Calculations on a neutral Bi atom on Ge's site in H-covered Ge(111) (1.25 nm² cell) with HSE06-D3(BJ)//r2SCAN+rVV10 (remark: r2SCAN+rVV10 missed its lab check) yield an energy change on moving the substituent from the eighth atomic layer to the outermost layer (negative if favourable) of 0.03 eV, a ΔE_seg from layer 8 to layer 2 (negative values favour segregation) of 0.14 eV, an energy of the substituent in layer 3 relative to layer 8 (negative if favourable) of 0.03 eV, an energy of the substituent in layer 4 relative to layer 8 (negative if favourable) of 0.02 eV and a ΔE_seg, L8 → L1 plus desorption of that site's H as ½ H2 (negative if favourable) of -1.59 eV.

Calculations on a Zn atom (with a share of the trapped electrons; neighbours O at 1.94, 1.94 and 2.29 Å; nearest metal In at 2.72 Å; 2.82 Å from the defect) at an O vacancy holding one H (charge -1; as H on metal; the missing O was bonded to 4 In; nearest metals In at 1.7 Å, In at 2.4 Å, In at 2.5 Å, In at 2.5 Å and Zn at 2.8 Å) in a-In-Zn-O (cation ratio In:Zn = 2:1) with HSE06 on r2SCAN geometries (remark: such values missed their lab check; a learned potential made the glass; it may ionize in a larger cell; metals trap two of the electrons, and in HSE06 such forms are almost never as stable as charge +1; includes a lasting rearrangement of the glass) yield a C_Q (e²qQ/h) of ⁶⁷Zn of 30.4 MHz and an electric field gradient asymmetry parameter of 0.20.

Calculations on the reaction C2H5* → H* + C2H4(g) (β-hydride elimination; the group's β H atom goes to the Ge atom that bore the alkyl) at the two atoms of one dimer (Ge-C2H5 and Ge-H) on Ge(001)-(2×1) with all other surface sites capped by H (surface cell area 2.56 nm²) with r2SCAN+rVV10 (remark: other bonds change too) yield a zero-point energy correction to the activation energy of -0.23 eV and a ZPE contribution to the reaction energy, taken to the separated products of -0.22 eV.

With r²SCAN, we obtain for Zr_W substitutional defect in amorphous Ru46W28N26 (mean value over the sites sampled) (remark: a learned potential made the glass) a Bader partial charge of zirconium of 1.89 e, an atomic volume of Zr from Bader analysis of 11.7 Å³, a magnetic moment of Zr of 0 μB and a separation of the zirconium atom from its closest neighbor of 2.12 angstrom.

Calculations on the transition state for the gas-phase ligand-exchange reaction NbBr5 + BCl3 → NbBr4Cl + BBrCl2 (singlet PES, step 2/2) with ωB97X-D3(BJ) yield a boron–bromine distance for the bond that the reaction forms of 1.99 angstrom and a B-Br Mayer bond order (bond formed by the reaction) of 0.99.

With r²SCAN, we obtain for Ti at the Zn position (Ti_Zn) in zinc blende ZnS (space group F-43m) (spin magnetic moments of 1 and 2 μB in charge states +1 and 0, respectively) (remark: such values missed their lab check) a relaxation energy in charge state +1, from the equilibrium geometry of charge state 0 of 0.33 eV, a Huang–Rhys factor on the q = +1 potential energy surface, starting from the q = 0 structure of 10, an effective mode energy in charge state +1, one-dimensional +1/0 configuration coordinate of 29 meV, a relaxation energy in charge state 0, from the equilibrium geometry of charge state +1 of 0.33 eV, a Huang–Rhys factor on the q = 0 potential energy surface, starting from the q = +1 structure of 10 and an effective mode energy in charge state 0, one-dimensional +1/0 configuration coordinate of 29 meV.

Calculations on S at the N position next to Li at the Al position (S_N–Li_Al) in wurtzite AlN (charge +2, spin 3/2, about C3v symmetry, nucleus: Al with 3 N at 1.85 to 1.86 Å and 1 S at 2.27 Å, 3.21 Å from the atom with the most spin, mean of 3 alike) with HSE (remark: the ground state is unsure; the isotropic part lacks core polarization) yield a smallest-magnitude principal value of the ²⁷Al hyperfine tensor of -0.06 MHz, an aluminum-27 A-tensor principal value ranked second by magnitude of 0.31 MHz and a ²⁷Al principal hyperfine constant Aii (largest in magnitude) of 1.82 MHz.

With PBE0-D3(BJ)/SMD//B3LYP-D4, we obtain for Ti–N bond scission by H3PO4(aq) in the Ti(OH)3-NH2 cluster model of an oxidized Ti nitride surface (3 added explicit waters, c(etchant) = 1 mol/L, via initial addition of the new group to the metal) (remark: this method missed its lab check; the metal has fewer neighbors than in many solids, so may react far more easily than its film; the metal may hold too few waters; ωB97M-V's barriers on metals are below measured ones) an overall free-energy barrier ΔG‡ (25 °C, largest climb from the reactants or any earlier minimum) of 48.4 kJ mol⁻¹ and a log10 k (Eyring, per bond, k in s⁻¹, 25 °C, 1 M etchant) of 4.3.

Calculations on the gas-phase dissociative ionization e⁻ + Pt(CO)2(NCMe) → Pt(CO)2⁺ + MeCN + 2 e⁻ (NCMe: acetonitrile) with ωB97M-V//ωB97X-D3(BJ) (remark: not checked against measurements) yield a thermodynamic energy threshold E_thr at 0 K of 9.14 eV.

With HSE06 on r2SCAN geometries, we obtain for an O atom (bonded to 3 In; 3.94 Å from the defect) at interstitial H (charge +1; as a hydroxyl; nearest metals In at 2.4 Å, Zn at 2.5 Å, Zn at 2.6 Å, In at 2.6 Å and In at 2.6 Å) in amorphous 3:1:1 indium-gallium-zinc oxide (remark: such values missed their lab check; a learned potential made the glass) an oxygen-17 quadrupolar coupling C_Q of 5.21 MHz.

With r2SCAN ΔSCF on r2SCAN+rVV10 geometries, we obtain for an N atom (in C7H12NOZr; bonded to 2 C and Zr, and to Ga of the surface) of the adsorbed product of the step O-Zr(C5H5)(NMe2)2* + H2O → O-Zr(C5H5)(NMe2)(OH)* + HNMe2 (earlier: ZrCp(NMe2)3 binds at O-H and loses NMe2 as HNMe2) on amorphous InGaZnO4 with a surface OH density of 6.9 nm⁻² (adsorbed at a surface density of 0.86 × 10¹⁴ per cm²) (remark: not checked against measurements; one small patch, and a learned potential made the glass; the surface is metastable, as it has a lower form; the product may have lower forms) a shift in N 1s binding energy from N bonded to 2 C and Zr in gas-phase ZrCp(NMe2)3 (mean over 3 atoms) of 0.55 eV, an initial-state part of the N 1s shift (relative to N bonded to 2 C and Zr in gaseous ZrCp(NMe2)3, a mean over 3 such atoms) of 1.37 eV and a final-state (screening) part of the N 1s shift (relative to N bonded to 2 C and Zr in gaseous ZrCp(NMe2)3, a mean over 3 such atoms) of -0.82 eV.

Calculations on Re at the Ti position (Re_Ti) in TiN (space group Fm-3m) with r²SCAN yield a partial charge on rhenium from Bader analysis of 1.33 e, a local magnetic moment on Re of 0 μB, a relaxation volume of 0.6 Å³ and a d_min(Re-N) of 2.15 angstrom.

Calculations on the band of the bend of SiH bonded to three Si (4 modes per cell) beside the reacting site before the step Si2H6(g) → SiH3* + SiH3* (at two bonded surface atoms (bare Ge and bare Ge)) on otherwise hydrogen-terminated Si(110) surface (1.3 nm² supercell) with rev-vdW-DF2 yield an intensity-weighted mean harmonic frequency of 603 cm⁻¹.

Calculations on Ta at the Hf position next to Sc at the Hf position (Ta_Hf–Sc_Hf) in monoclinic HfO2 (space group P2_1/c) (charge 0, atom: Ta with 7 O at 1.93 to 2.22 Å, part of the defect) with r2SCAN ΔSCF (remark: such values missed their lab check, which had only other elements; the frozen core may make Ta's shifts 10 to 20% too large) yield a Ta 4f core-level shift with respect to Ta_Hf in the +1 charge state of -0.28 eV, an initial-state Ta 4f binding-energy shift with respect to the Ta_Hf defect with charge +1 of -0.29 eV and a final-state screening term in ΔEB(Ta 4f) relative to Ta_Hf(q = +1) of 0.01 eV.

With PBEsol (partly with r2SCAN force constants) + T-matrix and Boltzmann transport, we obtain for a C interstitial (C_i) in wurtzite ZnO (space group P6_3mc) (net charge +1, 1 unpaired e⁻, 1E20 defects/cc, free-carrier scattering omitted) (remark: the same calculation in r2SCAN missed its lab check on dopants that give free carriers; the defect's scattering is probably a little low; leaves out scattering by the defect's spin or reorientation; from a small supercell, whose images affect the defect strongly; the longest shear waves are probably too slow; rough, as an atom is too loosely held to be harmonic) a ⟨τph-def⁻¹⟩ at 0.5 THz of 0.10 ns⁻¹ and a ⟨τph-def⁻¹⟩ at 1 THz of 1.2 ns⁻¹.

With r²SCAN, we obtain for an O atom (bonded to 2 Ga and 1 Zn; 2.55 Å from the defect) (the higher in coupling of 2 such) at interstitial H (charge -1; as H on metal; nearest metals Ga at 1.8 Å, In at 2.1 Å, Ga at 2.5 Å, Zn at 2.6 Å and Ga at 2.6 Å) in amorphous 1:3:2 indium-gallium-zinc oxide (remark: such values missed their lab check; a learned potential made the glass; usually not the lowest form at this charge) an oxygen-17 quadrupolar coupling C_Q of 5.83 MHz and an electric field gradient asymmetry parameter of 0.47.

With r²SCAN, we obtain for a Ga atom (bonded to 4 O; 3.46 Å from the defect) at interstitial H (charge -1; as a hydroxyl; nearest metals Zn at 2.3 Å, Zn at 2.3 Å, Zn at 2.5 Å, Zn at 2.6 Å and Zn at 2.8 Å) in amorphous In-Ga-Zn oxide (In:Ga:Zn = 2:1:3) (remark: not checked against measurements; a learned potential made the glass; metals trap two of the electrons, and in HSE06 such forms are almost never as stable as charge +1; includes a lasting rearrangement of the glass; without the cell's charged background, about 0.2 eV higher per unit of positive charge; with the core hole its sign may differ) an initial-state chemical shift of the Ga 1s binding energy from its mean in the defect-free film of -0.20 eV and an initial-state contribution to the Ga 1s binding energy shift, referenced to the same atom with no defect present of 0.00 eV.

With RPBE//rev-vdW-DF2, we obtain for the reaction HCOOH* → HCOO* + H* on Ru(0001) precovered with 5.9 O per nm² (1.02 nm² cell) an intrinsic activation energy of the surface step, from the adsorbed reactant of 0.64 eV, an activation barrier for the back reaction starting from separately adsorbed products of 0.89 eV and a ΔETS relative to the clean surface (gas-phase reference for both) of 0.18 eV.

With PBE0-D3(BJ) on a saddle from the learned potential OrbMol-v2, we obtain for the gas-phase reaction HfCpCl3 + Si(OH)3(Si(OH)3) → Hf(Si(OH)3)Cl3 + Si(OH)3(cyclo[CHCHCHCHCH]) (second reactant: a molecular model of an oxygen vacancy, which is an Si-Si bond; surface modeled: silica) (remark: not checked against measurements; DFT didn't confirm this saddle) an electronic energy of the transition structure in step 1 of the 2-step singlet mechanism referenced to the isolated reactants of 147.5 kJ mol⁻¹ and an electronic energy of the transition structure in step 2 of the 2-step singlet mechanism referenced to the isolated reactants of 140.1 kJ mol⁻¹.

Calculations on an ordered monolayer of the carboxylic acid C19H38O2 (R-COOH → RCOO* + ½ H2, R = octadecyl) on uncoated θ-TaN(0001) whose outermost layer is Ta (Γ = 4.48 molecules nm⁻², 1/cell) with rev-vdW-DF2 (remark: not checked against measurements; the uncoated surface has a lower, rebuilt form; a carboxylate has bent over, and binds through its carbon too) yield a grafting energy per molecule from the vapour onto the ungrafted surface (favourable when negative) of -4.58 eV and an areal reaction energy ΔE/A (uncoated surface and gas as reference, ΔE < 0 favorable) of -20.6 eV/nm².

Calculations on a Ga monovacancy next to S at the P position (V_Ga–S_P) in zinc blende GaP (space group F-43m) (charge -1, spin 1/2, about Cs symmetry, nucleus: P with 4 Ga at 2.36 to 2.38 Å, 3.97 Å from the atom with the most spin, mean of 2 alike) with PBEsol on HSE06 geometries (remark: the isotropic part lacks core polarization; in a test radical the isotropic part was over 25% off the all-electron value) yield a ³¹P isotropic hyperfine interaction a_iso of 15.2 MHz and a ³¹P anisotropic hyperfine coupling constant b (A∥ = a + 2b) of 9.03 MHz.

With PBEsol on HSE06 geometries, we obtain for a Si dangling bond (backed by two N and one O) with added F (charge 0; 3.2 Å into the amorphous Si2N2O from the interface; nearest its centre are F at 0.8 Å, Si at 0.8 Å and O at 1.9 Å) in a stack of Si2N2O film on the Si(001) substrate (remark: atoms' shifts narrowly missed their lab check; one small model of the interface) a defect-induced N 1s BE shift in the initial-state approximation (one atom, 3.4 Å from the defect center) of 0.06 eV, a defect-induced N 1s BE shift in the initial-state approximation (one atom, 3.5 Å from the defect center) of 0.04 eV, a defect-induced Si 2p BE shift in the initial-state approximation (one atom, 3.7 Å from the defect center) of 0.07 eV, a defect-induced N 1s BE shift in the initial-state approximation (one atom, 3.8 Å from the defect center) of -0.01 eV and a defect-induced Si 2p BE shift in the initial-state approximation (one atom, 3.8 Å from the defect center) of -0.12 eV.

Calculations on CH at the Se site of a free-standing CdI2-type (1T) SnSe2 monolayer with r2SCAN+rVV10 (remark: one charge is never the lowest in HSE06 (negative U); such values missed their lab check) yield a charge-state transition level (+/0) referenced to the VBM of 0.52 eV, a charge-state transition level (+/0) under the CBM of 0.59 eV, a defect level ε(+1/0) with respect to the vacuum level of -5.82 eV, a charge-state transition level (0/-) referenced to the VBM of 0.40 eV, a charge-state transition level (0/-) under the CBM of 0.71 eV and a defect level ε(0/-1) with respect to the vacuum level of -5.94 eV.

Calculations on a C atom (in C6H18N3Ti; bonded to 3 H and N; one of 6 alike) of the adsorbed product of the step O-H* + Ti(NMe2)4 → O-Ti(NMe2)3* + HNMe2 on Si0.5Ge0.5(100) with Si–OH and Ge–H on every dimer, alternating sides along the dimer row (adsorbed at a surface density of 0.82 × 10¹⁴ per cm²) with HSE06 ΔSCF on r2SCAN+rVV10 geometries (remark: its lab check passed, but had no case like this; one random arrangement of the alloy; the product may have lower forms) yield a C 1s core ionization energy (relative to the vacuum level of the surface with no adsorbate, calibrated using one experimental peak) of 290.13 eV.